DFT results

Cl/β-Si3N4(10-10) (4.5 adatoms per nm² on the initially bare surface), in-plane supercell area: 1.32 nm2; r2SCAN+rVV10 (remark: a rebuilt layer, which a real surface needn't reach); shift of the vacuum level from the unmodified surface (against the potential deep in the slab) 0.20 eV
HCl-adsorbed a-Al2O3 (0.9 HCl/nm², initially bare surface), in-plane supercell area: 1.11 nm2; HSE06//r2SCAN+rVV10 (remark: a rebuilt layer, which a real surface needn't reach; one patch of a glass that a learned potential made); shift of the vacuum level from the unmodified surface (against the potential deep in the slab) 0.30 eV
initially bare monoclinic HfO2(-111), after replacing 1.5 O per nm² by 2 Br each, 1.31 nm² cell; r2SCAN+rVV10; shift of the vacuum level from the unmodified surface (against the potential deep in the slab) 0.69 eV
hydroxylated wurtzite ZnO(0001), with 5.6 bridging OH per nm², after adsorbing 3.7 HCl per nm², 1.08 nm² cell; RPBE//r2SCAN+rVV10 (remark: a rebuilt layer, which a real surface needn't reach; the polar slab has an unscreened field); shift of the vacuum level from the unmodified surface (against the potential deep in the slab) 2.24 eV